First-principles data

Q: What does harmonic transition-state theory on RPBE//rev-vdW-DF2 give for the surface reaction SiH4_ads → SiH3_ads + H_ads on Mo(110) with 2.9 × 10¹⁴ cm⁻² of preadsorbed (CH3)3CN (1.75 nm² of surface per periodic cell)?
A: The log10 of the unblocked reaction probability per gas-surface encounter at 300 °C (no blocking by the layer) is 0.0.

Q: What does harmonic transition-state theory on RPBE//rev-vdW-DF2 give for the reaction Ru(C6H6)(chd)* → Ru(chd)* + C6H6* on Ru(0001) precovered with 7.5 H per nm² (1.59 nm² cell, chd: 1,3-cyclohexadiene) (remark: the path may rise further; any barrier to entering the layer is left out; only an estimate, as no saddle converged; may be too fast, as any rise to the separated fragments isn't counted)?
A: The log10 of the unblocked reaction probability per gas-surface encounter at 300 °C (no blocking by the layer) is -18.4.